First-principles data

DFT-PBEsol gives AuInTe2 [P3m1] a formation energy of -0.13 eV/atom.
DFT-r2SCAN gives Ir5CoSi2Ge [Pm] (remark: doubtful: it includes the strain energy of another functional's geometry) a formation energy of -0.30 eV/atom.
DFT (LDA) predicts that K2TaNbO6 [R3m] (remark: doubtful: it includes the strain energy of another functional's geometry) has a formation energy of -2.96 eV/atom.
RPBE predicts that PtPdCo2Ge4 [Pm] (remark: doubtful: it includes the strain energy of another functional's geometry) has a formation energy of -0.20 eV/atom.
PET-MAD-S 1.6 (machine-learned potential) gives ordered Cd0.625Hg0.375Te [Cm] a formation energy of -0.44 eV/atom.
MACE-MPA-0 (machine-learned potential) gives LaTiO3 [P3m1] a formation energy of -3.05 eV/atom.
DFT-r2SCAN gives a two-dimensional (2D) nanosheet of HfSeTe a formation energy of -1.25 eV/atom.
PET-OMAD-S (machine-learned potential) predicts that ordered Sn0.0625Ge0.0625Si0.875 [P-42m] has a formation energy of 0.04 eV/atom.
LAK gives TiNb2TaC4 [P2/m] (remark: doubtful: it includes the strain energy of another functional's geometry) a formation energy of -0.75 eV/atom.
PET-OMat-S (machine-learned potential) predicts that ordered Ge0.75Sn0.25 [C2/m] has a formation energy of 0.04 eV/atom.
DFT-r2SCAN predicts that SnReTe4 [P2/m] (remark: doubtful: it includes the strain energy of another functional's geometry) has a formation energy of 0.01 eV/atom.
DFT (LDA) predicts that ScGe2TaO6 [Fm-3m] has a formation energy of -2.33 eV/atom.
MACE-MPA-0 (machine-learned potential) predicts that BaAg2S2 [P-3m1] has a formation energy of -0.88 eV/atom.
PET-OMat-S+D3(BJ) (machine-learned potential) predicts that BiSbSeTe2 [C2/m] (C2/m order with 56% unlike pairs) has a formation energy of -0.25 eV/atom.
r2SCAN+rVV10 predicts that WCr3O12 [Pm] (remark: doubtful: it includes the strain energy of another functional's geometry) has a formation energy of -1.74 eV/atom.
DFT-PBEsol predicts that LaTiAl2O6 [Imm2] has a formation energy of -3.10 eV/atom.
PET-OMat-S (machine-learned potential) gives Pb4SSe2Te [Pm] (remark: doubtful: it relaxed to a cell whose proportions differ from the given one's by over 8%) a formation energy of -0.43 eV/atom.
DFT-PBE predicts that K2CuBiI6 [Fm-3m] (remark: doubtful: it includes the strain energy of another functional's geometry) has a formation energy of -0.84 eV/atom.
DFT-PBE gives TlGaSSe [P4/mmm] a formation energy of -0.23 eV/atom.
DFT-PBEsol predicts that SrCaNb2O6 [I-42m] has a formation energy of -2.94 eV/atom.
AM05 predicts that HfZr3CN3 [Amm2] (remark: doubtful: it includes the strain energy of another functional's geometry) has a formation energy of -1.83 eV/atom.
DFT (LDA) predicts that CsCl-type RuZr has a formation energy of -0.66 eV/atom. As measured, it has a formation enthalpy of -150 kJ/mol, or -0.79 eV/atom (calorimetry).
DFT-PBE gives Mg4Cd3O7 [R-3m] a formation energy of -1.94 eV/atom.
DFT-PBEsol predicts that Pb11Si [P1] (remark: doubtful: it includes the strain energy of another functional's geometry) has a formation energy of 0.08 eV/atom.